At the DFT (PBE) level, ordered Mg0.5Zn0.125Hg0.375Se0.25Te0.75 (Cm) shows a mean distance from Hg to its 4 nearest neighbours of 2.837 Å and a mean distance from Zn to its 4 nearest neighbours of 2.657 Å. At the r2SCAN meta-GGA level, ordered Cd0.25Hg0.5Zn0.25S0.5Se0.5 (Pmm2) shows a mean distance from Hg to its 4 nearest neighbours of 2.619 Å.